First-principles data

LAK on r2SCAN geometries gives an In atom (bonded to 6 O; 3.44 Å from the defect) at interstitial H (charge -1; as H on metal; nearest metals In at 1.8 Å, Ga at 1.8 Å, In at 3.1 Å, Ga at 3.1 Å and In at 3.4 Å) in amorphous In-Ga-Zn oxide (In:Ga:Zn = 3:1:1) (remark: such values missed their lab check, which had only other elements; a learned potential made the glass; usually not the lowest form at this charge) a ¹¹⁵In quadrupolar coupling constant C_Q of -140 MHz.

PBE0-D3(BJ)//ωB97X-D3(BJ) predicts that gaseous GeMe2(NH2) (name: amidodimethylgermanium) (remark: not checked against measurements) has an IE_v of 7.01 eV, an adiabatic ionization energy of 5.95 eV, a VEA of 0.42 eV, an adiabatic electron affinity of 1.10 eV and an anion vertical detachment energy of 1.85 eV.

r2SCAN+rVV10 gives the band of the Si-O stretch of OH bonded to Si (mixed with the bend of OH bonded to Si; motion of the slab's own bonds; 4 modes per cell) at the reacting site before the step O-H* + RuCp2 → O-Ru(C5H5)* + CpH on hydroxylated (101) face of α-cristobalite SiO2 with 4.9 OH nm⁻² present as single silanols (in-plane cell area of 1.6 nm²) an average length of the stretching bonds of 1.630 angstrom, a Cartesian IFC between the bonded atoms in the bond direction of 26.4 eV/Å² and a contribution of the assigned motion to the band of 50 %.

r2SCAN+rVV10 predicts that an inhibitor layer of aniline (bound by aniline → C6H6N* + ½ H2) on W (110), bare (1.48 nm² supercell, coverage of 0.7 molecules/nm²) has a work function of 4.14 eV.

PBE0-D3(BJ)//ωB97X-D3(BJ) predicts that gaseous Co(acac)2⁺ (quintet, cation of: bis(acetylacetonato)cobalt) has a ΔE(quintet → singlet) excluding zero-point energy of 0.74 eV.

r2SCAN+rVV10 gives erbium-doped HfO2 in the polar Pca2_1 phase, Er on 12.5% of cation sites with compensating V_O on 3.12% of O sites (cell relaxed to zero stress, single Hf28Er4O62 SQS, all units switched together via the tetragonal structure) (remark: 4f levels left out) a volume per cation at the transition state of 33.63 Å^3 and a calculated bandgap (at the transition state) of 4.5 eV.

ωB97M-V//ωB97X-D3(BJ) gives the gas-phase dissociation TiCp(OMe)3⁺ → Ti(OMe)3 + Cp⁺ (remark: not checked against measurements) an E_diss at 0 K of 3.20 eV.

HSE06 on r2SCAN+rVV10 geometries predicts that a substrate-free HfO2 film with a thickness of 4 cation layers, cut parallel to the (011) plane of the polar Pca21 crystal (polarization along c, 1 OH⁻ adsorbed on the positive surface and 1 H⁺ on the negative surface per 37 Å² cell) (remark: not checked against measurements; sensitive to the arrangement of H; the k-mesh can miss a band edge) has an ionization potential of the positively poled surface of 7.81 eV, an ionisation energy at the polarisation's negative face of 6.52 eV, a depth of the conduction band minimum below the vacuum level of the positive polar face of 2.60 eV, an E_ea (negatively polarised face) of 1.31 eV and a calculated bandgap (counting any surface states) of 5.2 eV.

r2SCAN+rVV10 with HSE06 band edges gives Al on In's site in zinc-blende InSb [F-43m] (with the pure elements as reservoirs) (remark: an unsure finite-size correction; not checked against measurements) a defect formation enthalpy with the Fermi energy at midgap of -0.01 eV and a q minimizing the formation energy E_f(q) at E_F = E_g/2 above the VBM of 0.00 e.

ωB97M-V//ωB97X-D3(BJ) predicts that the gas-phase reaction MoO2Br2 + Si(OOH)(OSiH3)3 → MoO(OOSi(OSiH3)3)(OH)Br2 (second reactant: a molecular model of a hydroperoxide; surface modeled: silica) (remark: not checked against measurements; another of the model's groups binds in the highest saddle, which may lie too low) has a Δ‡H at 298 K (singlet PES, referenced to separated reactants) of 60.4 kJ mol⁻¹.

r2SCAN+rVV10 gives I/Cu(110) with 2.8 I atoms nm⁻² adsorbed on the originally clean surface (surface area of 0.72 nm² per cell) a mean Bader charge of added I bonded to 4 Cu of -0.34 e and a d(I-Cu), mean for added I bonded to 4 Cu of 2.793 angstrom.

LAK + Boltzmann transport with a constant mean free path gives ScZn2 [#194] (after r2SCAN structural relaxation) (remark: the same calculation in r2SCAN missed its lab check) an apparent charge-carrier density from the modulus of the mean Hall constant at 295 K of 4.70 ×10²² cm⁻³ and a μ_Hall/ℓ (T = 295 K, MFP ℓ in nm) of 0.851 cm²/Vs.

r²SCAN predicts that interstitial Fe in wurtzite GaN [P63mc] (remark: a lower state may be missing) has a number of unpaired electrons (q = +3) of 5, a number of unpaired electrons (q = +2) of 4, a number of unpaired electrons (q = +1) of 3, a number of unpaired electrons (q = 0) of 2, a Fe site-projected magnetic moment inside the PAW augmentation sphere, defect charge +3 of 3.59 μ_B and a Fe site-projected magnetic moment inside the PAW augmentation sphere, defect charge +2 of 3.16 μ_B.

r2SCAN with HSE06 band edges predicts that an Ir dopant on a Ge site (Ir_Ge) in zinc-blende Ge0.5Si0.5 has a zero-phonon line for electron capture in charge state +1 of 0.74 eV.

PBEsol on rescaled r2SCAN geometries gives a P interstitial (P_i) in Mo [#229] (most favorable site, P 6-fold coordinated to Mo, μ_P referenced to PH3 consumed and H2 formed) (remark: not checked against measurements) an E_sol (no ZPE) of 3.73 eV and an E_sol incl. r2SCAN ZPE of 3.58 eV.

r2SCAN+rVV10 predicts that the reaction Si-N + HCl → Si-Cl + H-N of one molecule with one Si-N bond in hydrogenated a-SiCN containing 39 atom % H (Si36N22C28H54 supercell) (at one 1.77 Å bond picked as typical, with the attacked Si bonded to 1 N and 3 C, and the leaving N to 3 Si at angles of 113° and 119° to the bond, before the molecule comes) (remark: the glass is a bond-switching model) has a net charge on the attacked Si by Bader partitioning of 2.87 e and an AIM charge on the departing nitrogen atom of -2.33 e.

r2SCAN+rVV10 gives MeNH2 adsorbed on hydroxylated α-Al2O3(0001), with 15.3 bridging OH per nm² (adsorbed without dissociation, 0.73/nm²) a net atoms-in-molecules (Bader) charge on the adsorbate of 0.02 e and a vacuum level shift ΔE_vac due to adsorption of -0.15 eV.

r²SCAN predicts that an O atom (bonded to 2 Ga and 1 Zn; 2.94 Å from the defect) at an O vacancy holding one H (charge +1; as H on metal; the missing O was bonded to 2 Ga and 1 Zn; nearest metals Ga at 1.9 Å, Zn at 2.7 Å, Ga at 3.1 Å, Zn at 3.2 Å and Ga at 3.3 Å) in low-density non-crystalline InGaZnO4 (mass density 5.24 g/cm³) (remark: such values missed their lab check; a learned potential made the glass) has a ¹⁷O C_Q of 5.59 MHz and an electric-field-gradient (EFG) asymmetry η of 0.44.

LDA predicts that lanthanum-doped HfO2 in the polar Pca2_1 phase, La on 6.25% of cation sites with compensating V_O on 1.56% of O sites ((111) film with ε_xx = ε_yy = 0% in the film plane, one quasirandom Hf30La2O63 supercell, monodomain, index 1 for the long axis, index 3 for the polarization direction relative to fluorite) (remark: not checked against measurements) has an effective piezoelectric coefficient d33,f of a clamped film along the film normal of -2.37 pm/V.

r²SCAN predicts that half-Heusler LiInSn (after r2SCAN structural relaxation) (remark: its Fermi surface is small, so slight doping could change this greatly) has an areal ballistic conductance for transport normal to the (001) plane of 0.0375 ×10¹⁵ S/m², an areal ballistic conductance for transport normal to the (110) plane of 0.0364 ×10¹⁵ S/m² and an areal ballistic conductance for transport normal to the (111) plane of 0.0350 ×10¹⁵ S/m².

HSE06 on r2SCAN+rVV10 geometries gives layered hexagonal (held flat) AlN with Sc on 16.7% of the cation sites, with the dopants filling adjacent basal planes in turn (stress-free, Al40Sc8N48 cell) (remark: not checked against measurements) a ΔE_v relative to wurtzite (anion alignment) of 1.21 eV and an E_CBM − E_CBM(wurtzite), aligned at the anions of 0.32 eV.

ωB97M-V/SMD//B3LYP-D4 with no outer waters gives the aqueous species Co(NH2OH)(H2O)5²⁺ (octahedral, quartet, ligand bound by 1 O on N, protonated at amine N; ligand, in any protonation state: hydroxylamine) an orbital energy of the HOMO of -10.115 eV, a lowest virtual orbital energy ε_L (possibly a diffuse state) of 0.384 eV, an implicit solvation energy of -878.4 kJ mol⁻¹ and an electric dipole moment μ (centre-of-mass origin) of 4.75 D.

transition-state theory on r2SCAN+rVV10 predicts that a single Ag adatom at a B step (with a triangular microfacet) of Ag(111) (remark: this method missed its lab check on barriers) has a k_edge per path for hopping along the step foot (T = 25 °C) of 5.7e+06 s⁻¹, a k_edge per path for hopping along the step foot (T = 100 °C) of 7.1e+07 s⁻¹, a k_edge per path for hopping along the step foot (T = 250 °C) of 1.2e+09 s⁻¹ and a k_edge per path for hopping along the step foot (T = 400 °C) of 6.1e+09 s⁻¹.

rev-vdW-DF2 predicts that adsorbed H2O + adsorbed F → adsorbed HF + adsorbed OH on Si-terminated tetragonal WSi2(112) (remark: this method missed its lab check; the surface itself rearranges) has a reaction barrier referenced to the separately adsorbed reactants of 0.56 eV.